Computed values

initially clean Au(100) after adsorption of 3.0 Cl atoms per nm², reaction Cl(g) → Cl(surface), 1.34 nm^2 surface supercell
functional: rev-vdW-DF2//r²SCAN+rVV10
remark: r2SCAN+rVV10 missed its lab check
mean energy change of the reaction on going from zero to this coverage: -2.72 eV

the reaction Rh(CH2CHCH2)(CH2CHCH)* → Rh(CH2CHCH2)* + CH2CHCH* on Rh(100)
functional: harmonic transition-state theory on RPBE//rev-vdW-DF2
lg(k_fwd/s⁻¹) at 200 °C: 11.6
lg(k_fwd/s⁻¹) at 300 °C: 11.8
lg(k_fwd/s⁻¹) at 400 °C: 12.0
log10 k_b (s⁻¹ per site, unit coverages) at 300 °C: 11.7

hydroxylated wurtzite ZnO(10-10), with 3.0 terminal OH, 3.0 bridging OH and 3.0 H2O per nm², reaction O-H* + MoO2Cl2 → O-MoO2Cl* + HCl (first ligand exchange), slab area 1.34 nm² per cell
functional: r²SCAN+rVV10
remark: not checked against measurements; includes a rearrangement of the surface; other bonds change too
E_ads before reaction (negative = bound): -1.34 eV

monoclinic zirconium oxide in P21/c, pair made of Zr-site Al and Zr-site Ge, charge 0, spin 1/2, about C1 symmetry, nucleus: O with 1 Al at 1.93 Å and 1 Zr at 2.21 Å, with the most spin
functional: r²SCAN on HSE06 geometries
remark: a lower, rearranged state exists
¹⁷O quadrupole coupling constant: -12.8 MHz
net unpaired spin inside the atomic Voronoi polyhedron: 0.763 electrons

Zn_4 cluster on 1L-MoSe2, lowest total energy among the structures sampled, no cluster-surface reaction
functional: DFT (PBEsol)
remark: the same calculation in r2SCAN+rVV10 missed its lab check
per-atom dissociation energy of the supported cluster into isolated adatoms: 0.32 eV
ΔE for detaching one adatom to infinite separation on the surface: 0.45 eV
energy per metal atom referenced to the bulk phase of the metal: 1.08 eV
energy released per atom on forming the adsorbed cluster from free gas-phase atoms (positive if exothermic): 0.50 eV
fragmentation energy into adsorbed clusters of 2 and 2 atoms: 0.76 eV

HCOOH* → COOH* + H* on Mo(321) already carrying 3.0 × 10¹⁴ (CH3)3CN/cm², cell cross-section 1.67 nm^2
functional: optB88-vdW//rev-vdW-DF2
remark: the same calculation in rev-vdW-DF2 missed its lab check on clean surfaces' barriers; the layer has a lower arrangement that the search missed; counts from the reactant's rearranged layer; the search may have missed a lower arrangement of the layer; the clean surface's cell may differ in width
coverage-induced shift of the transition-state energy from its clean-surface value, both relative to the gas phase: 0.19 eV

F diffusing outward at the Cu(100) surface, the most weakly bound atom of an adsorbed layer of 10.2 F atoms/nm² (6 per cell), with the others left on the surface, from its most stable site 2.15 to 4.3 Å deep to that on the surface
functional: rev-vdW-DF2
remark: not checked against measurements; a host atom moved far off its site; metastable, as a structure with a displaced host atom lies lower; a lower route may have been missed; the saddle leads to a state with another adatom moved; not the effective barrier, as the route passes a lower minimum that would trap the atom
transition-state energy relative to the initial state, excluding zero-point energy: 0.04 eV

one CH4 molecule on free-standing monolayer h-BN with a triangular 16-atom hole (ten B and six N) whose 12 rim atoms are replaced by O, the relaxed defect's two sides differ, and one is called the upper, in its physisorption well on the upper side
functional: HSE06-D3(BJ) on r²SCAN+rVV10 geometries
theoretical Γ-point energy gap E_g in a supercell with 112 sheet atoms: 6.04 eV

non-crystalline In-Ga oxide of metal composition In:Ga = 2:1, O atom (bonded to 2 In and 1 Ga; 3.23 Å from the defect) at interstitial H (charge +1; as a hydroxyl; nearest metals In at 2.5 Å, In at 2.5 Å, In at 2.8 Å, In at 3.0 Å and In at 3.1 Å)
functional: HSE06 on r²SCAN geometries
remark: such values missed their lab check; a learned potential made the glass
C_Q(¹⁷O): 3.97 MHz

gaseous W(CO)4, name: tetracarbonyltungsten
functional: G0W0@ωB97X-D3(BJ)//ωB97X-D3(BJ)
remark: not checked against measurements
E_B of occupied level 7 (numbered from the HOMO, degenerate levels grouped): 15.8 eV
E_B of occupied level 8 (numbered from the HOMO, degenerate levels grouped): 16.2 eV
E_B of occupied level 9 (numbered from the HOMO, degenerate levels grouped): 18.1 eV
E_B of occupied level 10 (numbered from the HOMO, degenerate levels grouped): 18.7 eV
E_B of occupied level 11 (numbered from the HOMO, degenerate levels grouped): 19.1 eV
E_B of occupied level 12 (numbered from the HOMO, degenerate levels grouped): 33.6 eV

gaseous SbCl2(SH), name: dichloro(sulfanyl)antimony
functional: G0W0@ωB97X-D3(BJ)//ωB97X-D3(BJ)
remark: not checked against measurements
E_B of occupied level 8 (numbered from the HOMO, degenerate levels grouped): 14.8 eV
E_B of occupied level 9 (numbered from the HOMO, degenerate levels grouped): 18.1 eV
E_B of occupied level 10 (numbered from the HOMO, degenerate levels grouped): 23.1 eV
E_B of occupied level 11 (numbered from the HOMO, degenerate levels grouped): 24.9 eV
E_B of occupied level 12 (numbered from the HOMO, degenerate levels grouped): 25.7 eV

CuAu-I ordered InGaAs2 in P-4m2, Ag on Ga's site, net spin 1 μB at charge -1 and 0 μB at charge -2
functional: DD-r²SCAN
(-/2-) defect level above the top of the valence band: 0.53 eV
(-/2-) defect level below the bottom of the conduction band: 0.12 eV